Computed values

formula	space group	system	method	result
NaAg4Br5	I4/mmm	+0.8% (001) biaxial strain	vdW-DF-C09	energy difference ΔE with respect to the unstrained lattice 0.833 meV/atom; mean in-plane stress (negative in compression) 0.670 GPa
VFeSb	F-43m	+1% uniaxial strain parallel to [001]	PET-OMat-S (machine-learned potential)	energy difference ΔE with respect to the unstrained lattice 1.141 meV/atom; stress along the uniaxial loading direction (positive for tension) 2.301 GPa
La2GeMoO8	I-4	(001) in-plane biaxial strain of +2.4%, no out-of-plane cell relaxation	SevenNet-0 (machine-learned potential)	energy difference ΔE with respect to the unstrained lattice 12.88 meV/atom; mean in-plane stress (negative in compression) 5.856 GPa
NbAs	I41md	+1.2% biaxial strain in the (100) plane	SOGGA11	energy difference ΔE with respect to the unstrained lattice 3.060 meV/atom; mean in-plane stress (negative in compression) 2.749 GPa
ilmenite-type CaSnO3	-	-3% uniaxial strain parallel to [11-20]	DFT (LDA)	energy difference ΔE with respect to the unstrained lattice 6.277 meV/atom; stress along the uniaxial loading direction (positive for tension) -4.938 GPa
Ti2CuAg3	P-6m2	-1.5% (11-20) biaxial strain	EAM (force field)	energy difference ΔE with respect to the unstrained lattice 4.517 meV/atom; mean in-plane stress (negative in compression) -2.968 GPa
MgSiO3 post-perovskite	Cmcm	+2.25% shear strain between [010] and [100]	DFT (LDA)	energy difference ΔE with respect to the unstrained lattice 1.134 meV/atom; shearing stress (τ) 2.014 GPa
C54 RuAl2	-	-1% (100) biaxial strain	r2SCAN+SOC	energy difference ΔE with respect to the unstrained lattice 3.649 meV/atom; mean in-plane stress (negative in compression) -4.335 GPa